Simulation summary

Formula, Space group, Case, Functional, Remark, Result
wurtzite beryllium oxide, -, averaged over crystallographic directions, HSE06 (partly with r²SCAN force constants) + Boltzmann transport (3- and 4-phonon and isotope scattering), not checked against measurements, lattice thermal conductivity at 300 K with a boundary scattering length of 20 nm 56.8 W/m-K; lattice thermal conductivity at 300 K with a boundary scattering length of 100 nm 162 W/m-K; lattice thermal conductivity at 300 K with a boundary scattering length of 1000 nm 313 W/m-K
monoclinic gallium oxide, -, "H_i–O_i center, charge -1, C1 but nearly Cs symmetry, atom: the defect's H, with 1 O as neighbours", r²SCAN, -, "on-site force constant along the stiffest axis (all other atoms fixed) 29.9 eV/Å²; self-force constant along the middle principal axis with the rest of the lattice frozen 4.43 eV/Å²; lowest eigenvalue of the single-atom Hessian (all other atoms frozen) 3.92 eV/Å²; ΔZPE (H − D, harmonic approximation) 88 meV"
gas-phase reaction ScCl3(PMe3) → ScCl3 + PMe3, -, -, a collision-limit estimate on PBE0-D3(BJ), not checked against measurements, upper limit of log10 k∞ (k∞ in s⁻¹) at 200 °C 0.7; upper limit of log10 k∞ (k∞ in s⁻¹) at 300 °C 3.8; upper limit of log10 k∞ (k∞ in s⁻¹) at 400 °C 6.0
SiH3(NiPr2) adsorbed on bare amorphous InGaZnO4, -, "coverage 0.86 per nm², intact", r²SCAN+rVV10, "partly dissociated, with a bond stretched by over 18%; one small patch, and a learned potential made the glass; at best metastable, as a reacted form is lower in r2SCAN+rVV10; a bond of the surface opens", "Q_Bader(adsorbate), net 0.46 e; vacuum level shift ΔE_vac due to adsorption -1.42 eV"
fcc Rh(111) / 4 atomic planes of fcc Al(111) / fcc Rh(111) junction, -, "in bottom-up order, at most 3.2% strain, no twist between close-packed rows, electrodes mutually aligned", GGA-PBEsol, the same calculation in r2SCAN missed its lab check; an idealized interface, work of adhesion between the Al and the upper Rh 5.19 J m-2
the reaction CH3CH2C* → CH3CHC* + H* on Ni/Si-terminated NiSi(010) (axes b < a < c), -, -, RPBE//rev-vdW-DF2, not checked against measurements, reaction energy for separately adsorbed reactants and products -0.04 eV
polar orthorhombic (Pca21) HfO2 with Sc on 12.5% of the cation sites and compensating vacancies on 3.12% of the O sites, -, "(111) film at 0% biaxial strain, one quasi-random Hf28Sc4O62 cell, single domain, axis 1 the long one and 3 along the polarization as counted from fluorite", r²SCAN, not checked against measurements, elastic stiffness constant C11 364 GPa; elastic stiffness constant C22 396 GPa; elastic stiffness constant C33 396 GPa; elastic stiffness constant C23 128 GPa; elastic stiffness constant C13 106 GPa; elastic stiffness constant C12 140 GPa
gaseous CH2(SiH3)2, -, "name: 1,3-disilapropane", B2GP-PLYP-D3(BJ)//ωB97X-D3(BJ), -, ionisation energy (vertical) 10.95 eV; adiabatic IE 9.91 eV
"Mo adatom (single) on Mo(110), top layer Mo_3In in composition", -, -, transition-state theory on r²SCAN+rVV10, "not checked against measurements; the added element's arrangement is assumed; the prefactor is assumed, and may be tenfold off", exchange frequency per pathway with a surface atom at 25 °C 2e-25 s⁻¹; exchange frequency per pathway with a surface atom at 100 °C 8.2e-18 s⁻¹; exchange frequency per pathway with a surface atom at 250 °C 3.9e-09 s⁻¹; exchange frequency per pathway with a surface atom at 400 °C 0.00026 s⁻¹
monoclinic HfO2, P21/c, "N on O's site, on the O site with 3 Hf neighbours at a mean 2.08 Å, net spin 1 μB at charge +2 and 0 μB at charge +1, in a metastable form at charge +2", HISS, one charge is never the lowest (negative U); such values missed their lab check, "vertical PL energy, conduction band electron captured by the defect at q = +2 2.94 eV; E_opt (vertical), electron photoionization to the conduction band from charge +1 5.90 eV"
α-cristobalite SiO2(101) with 4.9 single silanols per nm², -, "reaction O-Co(C5H5)* + H2O → O-Co(OH)* + CpH (co-reactant's ligand exchange; following O-H* + CoCp2 → O-Co(C5H5)* + CpH; the grafted Co is bonded to one O and one OH of the surface), 1.63 nm² cell", RPBE//r²SCAN+rVV10, r2SCAN+rVV10 missed its lab check on barriers; a spin crossing wasn't calculated; its electronic state is in doubt; the reference surface isn't in its lowest form; the reference surface relaxed to a lower form, "surface reaction barrier from the adsorbed reactant, E_act 1.34 eV; energetic span δE, max(E_j − E_i) with state j after state i, desorption included 1.34 eV"
a-GaZnO (Ga:Zn = 1:2), -, "O atom (bonded to 1 Ga and 2 Zn; 2.84 Å from the defect) at an O vacancy holding two H (charge 0; as two H on metals; the missing O was bonded to 2 Ga and 1 Zn; nearest metals Ga at 1.8 Å, Zn at 2.0 Å, Zn at 2.5 Å, Zn at 2.6 Å and Zn at 3.5 Å)", HSE06 on r²SCAN geometries, such values missed their lab check; a learned potential made the glass; includes a lasting rearrangement of the glass, ¹⁷O QCC (C_Q) 4.62 MHz
3C-silicon carbide, F-43m, "Cu_Si center, energetically preferred configuration in each charge state", HSE, not checked against measurements, "one third of the trace of the isotropic elastic dipole tensor, Tr(P)/3, in the 0 charge state (positive if the defect expands the lattice) 4.9 eV"
gaseous MoSF3⁻, -, "triplet, anion of: trifluorosulfidomolybdenum", ωB97X-D3(BJ), -, lowest Hirshfeld spin population among the fluorine atoms 0.08; maximum Hirshfeld net spin (α − β) at any one fluorine centre 0.09
HfI4 adsorbate on β-phase Si3N4(0001) with 6.0 F and 6.0 NH per nm², -, "molecular adsorption, coverage 0.67 nm⁻²", HSE06-D3//r²SCAN+rVV10, not checked against measurements, "electronic adsorption energy ΔE_ads, exothermic negative -0.86 eV"
reaction MoH2(Cp)* → MoH(Cp)* + H* on Si-terminated Mo3Si(110), -, -, optB88-vdW//rev-vdW-DF2, the same calculation in rev-vdW-DF2 missed its lab check, energy barrier for the surface reaction from the adsorbed initial state 0.12 eV
N in place of one Si atom in the top plane of the Si-terminated C54-TiSi2(111) surface, -, "axes a < b < c, N relaxes off the site", rev-vdW-DF2, "this method missed its lab check on pure metals; the clean surface is partly reconstructed; reference state: metastable, as a structure with a displaced host atom lies lower", E_segr from a like site at 4.4 Å depth to this site (negative if exothermic) -2.05 eV
clean (111)-oriented copper surface, -, "one impact of a neutral 5 eV H atom, normal impact, aim point at in-plane distances of 0.71 and 1.90 Å from two outermost-layer Cu atoms, sample at 0 K, depths referenced to the topmost host atom, negative outward", r²SCAN molecular dynamics, "the total energy wasn't well conserved; one trajectory, not a mean; leaves out the loss to the electrons, which may be larger", slab kinetic energy at 59.7 fs 0.06 eV
prereaction complex for the ligand exchange TaCl5(g) + AlH(CH3)2(g) → TaHCl4(g) + Al(CH3)2Cl(g), -, S = 0, r²SCAN-D4//ωB97X-D3(BJ), not checked against measurements, ΔH_298 with respect to the isolated reactants -73.3 kJ/mol
α-alumina, R-3c, "Zr_Al center, energetically preferred configuration in each charge state", HSE, not checked against measurements, "relaxation volume in charge state +1 with the Fermi level at the valence band maximum 10.4 Å³; ΔV_rel (q = +1, E_F = E_C) 18.6 Å³; dΔE_f/dε for (001) in-plane biaxial strain (positive in tension), q = +1, ε_F = 0 at the VBM -220 meV/%; strain sensitivity of the charged-state formation energy at the VBM, q = +1, uniaxial tensile stress along [100], signed per unit tensile strain -77 meV/%"
isolated system of one neutral cadmium atom and one neutral rhenium atom, -, "head-on approach along the lowest potential curve found, at the stated c.m. energy", scalar-relativistic LDA, "not checked against measurements; lacks spin-orbit coupling, which matters here", distance of closest approach at 1 eV 2.230 angstrom; distance of closest approach at 3 eV 2.040 angstrom; distance of closest approach at 10 eV 1.773 angstrom; distance of closest approach at 30 eV 1.513 angstrom; distance of closest approach at 100 eV 1.219 angstrom
the aqueous cleavage of the Ge-Ge bond of GeH2(OH)-GeH3 (a cluster model of germanium) by water, -, "3 further explicit waters, in pure water, direct path with no adduct", ωB97M-V/C-PCM//B3LYP-D4, "this method missed its lab check; in ωB97M-V/SMD it lies below a neighboring minimum, so is no barrier from that side", free energy of the hydrogen-transfer transition state TS2 with respect to the isolated reactants at 25 °C 132.5 kJ/mol
substitutional N at the O site in a-InGaZnO with In:Ga:Zn = 1:2:1, -, "O site originally coordinated by two Ga (1.84, 1.93 Å), one In (2.10 Å) and one Zn (2.30 Å)", DD-PBE0, "a learned potential made the glass; not checked against measurements, and a related check on crystals missed; a single hole may be bound too weakly; one site in one model", correlation energy U -1.18 eV
clean RuAl(110), -, "surface Ru atom (bonded to 6 Al and 4 Ru, and to W of the adsorbate; 0.4 Å below the adsorbate-free surface's top heavy atom) beside intact adsorbed WF6, coverage 1.00 × 10¹⁴ cm⁻²", r²SCAN+rVV10, "partly dissociated, with a bond stretched by over 18%; at best metastable, as a reacted form is lower", shortest Ru-Al bond distance 2.43 angstrom; length of the longest ruthenium–aluminum bond 2.74 angstrom; minimum bond distance r_min(Ru–Ru) 2.65 angstrom; maximum Ru–Ru bond length 3.03 angstrom; distance from surface Ru to the bonded W atom of the adsorbate 2.33 angstrom
CH3C(C)CH2 adsorbed on Rh(111), -, -, r²SCAN+rVV10//rev-vdW-DF2, the same calculation in rev-vdW-DF2 missed its lab check; the slab's lower magnetic state isn't used, energy of formation from CH4(g) and H2(g) 3.20 eV
"amorphous multicomponent oxide with In, Ga and Zn cations in a mole ratio of 1:3:2", -, "O atom (neighbours Ga at 1.81 Å (which has 4 O), Ga at 1.82 Å (4 O), Zn at 2.30 Å (5 O); 2.85 Å from the defect) at interstitial H (charge -1; as H on metal; nearest metals Zn at 1.7 Å, Zn at 2.1 Å, Ga at 2.5 Å, In at 3.2 Å and Zn at 3.4 Å)", LAK on r²SCAN geometries, such values missed their lab check; a learned potential made the glass; usually not the lowest form at this charge, ¹⁷O QCC (C_Q) 4.11 MHz; quadrupolar asymmetry 0.87
gas-phase reaction WOF4(AsH3) → WOF4 + AsH3, -, -, a collision-limit estimate on r²SCAN-D4//PBE0-D3(BJ), not checked against measurements; at the collision or kT/h limit, upper limit of log10 k∞ (k∞ in s⁻¹) at 300 °C 13.1; upper limit of log10 k∞ (k∞ in s⁻¹) at 400 °C 13.1
polar orthorhombic (Pca21) HfO2 with Ba on 6.25% of the cation sites and compensating vacancies on 3.12% of the O sites, -, "(001) film at +2% biaxial strain, one quasi-random Hf30Ba2O62 cell", r²SCAN, not checked against measurements, a-axis lattice parameter 5.401 angstrom; b-axis lattice constant 5.130 angstrom; unit-cell edge c 5.071 angstrom
nickel monoaluminide, Pm-3m, one F atom captured by the Ni monovacancy, r²SCAN, not checked against measurements, base-10 logarithm of the number of vacancies per host atom needed to bind half of the fluorine atoms at 100 °C -28.0; base-10 logarithm of the number of vacancies per host atom needed to bind half of the fluorine atoms at 400 °C -15.9; base-10 logarithm of the number of vacancies per host atom needed to bind half of the fluorine atoms at 800 °C -10.3
one Li atom on free-standing pristine monolayer 1H-NbS2, -, -, RPBE on rev-vdW-DF2 geometries, the same calculation in r2SCAN+rVV10 missed its lab check, "binding strength at the deepest site, measured from the isolated atom (positive if bound) 3.43 eV; E_TS (through-sheet penetration, free atom = 0) 0.83 eV"
ordered Hf0.5Zr0.5O2, Cmmm, "Cu_i center, under the most favourable growth conditions for the dopant, Δμ_Cu = 0 eV relative to the elemental phase", r²SCAN with HSE06 band edges, a lower state may be missing; not checked against measurements, energy of formation for net charge +3 with the electron chemical potential at the VBM -3.91 eV; energy of formation for net charge +2 with the electron chemical potential at the VBM -3.05 eV; energy of formation for net charge +1 with the electron chemical potential at the VBM -0.87 eV; ΔH_f (E_F = E_VBM + E_g/2) 1.78 eV
180°-twisted (antiparallel) PtS2 bilayer whose stacking slides from AbC AcB to AbC BaC, -, "bottom-up stacking notation, uppercase anions", DFT-LDA, not checked against measurements, "shear domain wall energy γ_DW from the Frenkel-Kontorova model 1.027 eV/nm; E_DW (tensile wall, FK model) 1.709 eV/nm; Frenkel–Kontorova width of a tensile-type domain wall 4.54 nm"